DFT results

Calculations on substitutional W on the Al site (W_Al) in AlN (aluminum nitride) (defect charge of +3) with hybrid DFT (HSE06) yield a W-N bond length (3 nearest N atoms) of 1.87 angstrom, a W–N stretching force constant for the 3 nearest N neighbors of 25.9 eV/Å², a d(W–N) for the 4th nearest N atom of 1.87 angstrom and a W–N stretching force constant for the 4th nearest N atom of 24.4 eV/Å².